According to r2SCAN+rVV10, LiSr2Cu3Se4 [Pm] has a volume of 21.1 Å³ per atom.